| Compound | Space group | Case | Theory | Remark | Ionisation energy [eV] | experimental value |
|---|---|---|---|---|---|---|
| anatase TiO2 | #141 | (110) surface plane, 4.0-Å-thick slab | RPBE | - | 5.87 | TiO2 (anatase, I41/amd): ionisation energy = 7.3 eV (valence band maximum relative to vacuum) |
| Ga2Se3 | R-3c | (0001) surface, 8.8 Å film | PBEsol | - | 5.93 | - |
| KO3Br | #160 | (11-20) surface plane, 18.1-Å-thick slab | PBE | - | 6.38 | - |
| ordered AlP0.5As0.5 | #160 | (11-20) surface plane, 7.9-Å-thick slab | r2SCAN | - | 5.82 | - |
| Al2BAs3 | P3m1 | (11-20) surface, 5.7 Å film | PBEsol | - | 4.58 | - |
| InI | - | (001) film, about 12 Å thick, with Au for the outermost In | PBEsol | - | 5.48 | - |
| ordered ZnSe0.2Te0.8 | #160 | (11-20) surface plane, 4.2-Å-thick slab | WC | - | 5.55 | - |
| CdI2-type SnSe2 | - | free-standing 2D crystal, 3L | r²SCAN+rVV10 | - | 6.24 | - |
| MoPBr | P63mc | sheet, 1 layer | PBE+D3(BJ) | doubtful | 6.05 | - |
| Janus SnSSe | P3m1 | sheet, 3 layers | PBE+D3(BJ) | doubtful | 5.65 | - |
| AlBNSb | #156 | (11-20) surface plane, 6.8-Å-thick slab | vdW-DF-cx | - | 4.50 | - |
| GaAl3As3Sb | Cm | (010) surface, 10.2 Å film | PBE+D3(BJ) | - | 5.09 | - |
| CdAs | #61 | (010) surface plane, 3.9-Å-thick slab | PBEsol | - | 4.62 | - |
| ordered In0.5Ga0.5S | #160 | free-standing 2D crystal, 3L | LDA | doubtful | 6.29 | - |
| ScSb3Se2Te4 | - | Ti substituting for Sb (site 2 of 3) in a sheet, 1 in 6 | PBE | doubtful | 4.17 | - |
| chalcopyrite CuAlSe2 | #122 | (110) surface plane, 8.0-Å-thick slab | PBE | - | 5.32 | - |
| Cs6O2ICl | P-6m2 | (11-20) surface, 16.2 Å film | LDA | - | 2.42 | - |
| ordered Mg0.5Zn0.5Se | - | film with its surfaces parallel to the (11-20) planes, approximately 8 Å thick, with O on the outermost Se sites | HSE06@PBE | - | 6.37 | - |
| AlN | - | film with its surfaces parallel to the (11-20) planes, film thickness ~8 Å | revTPSS | - | 5.65 | - |
| K3P | #194 | (0001) surface plane, 10.1-Å-thick slab | r2SCAN | - | 2.06 | - |
| SnGeS2Se2 | - | free-standing 2D crystal | RPBE+D3 | doubtful | 5.77 | - |
| GeSi5 | #156 | (11-20) surface plane, 7.8 Å layer with hydrogen surface passivation | HSEsol | - | 5.14 | - |
| Ga6Te4SeS | - | free-standing 2D crystal | r2SCAN | doubtful | 5.50 | - |
| high-pressure cubic PdF2 | - | (001) surface plane, 10.5-Å-thick slab | PBE | doubtful: the cells may differ in a second way, such as a distortion that only some of them made, so their differences needn't come from the stated change | 6.44 | - |
| MgC2 | #139 | (001) surface plane, 11.3-Å-thick slab | PBEsol | - | 6.80 | - |
| ordered Sn0.5Ge0.5 | #164 | (10-10) surface plane, 3.8 Å layer with hydrogen surface passivation | PBE | - | 4.59 | - |
| antifluorite Li2S | Fm-3m | (110) surface, 10.1 Å film | r2SCAN | - | 5.65 | - |
| CdHgSSe | #156 | (11-20) surface plane, 6.4-Å-thick slab | PBEsol | - | 5.82 | - |
| HgCdSeTe | R3m | (11-20) surface, 4.6 Å film | SCAN | - | 5.57 | - |
| LiH | #225 | (001) surface plane, 22.1-Å-thick slab | rSCAN | - | 4.35 | - |
| AlGaSeS | - | free-standing 2D crystal | PBE | doubtful | 5.31 | - |
| Si2CGe | #156 | (11-20) surface plane, 3.4-Å-thick slab | r2SCAN | - | 4.73 | - |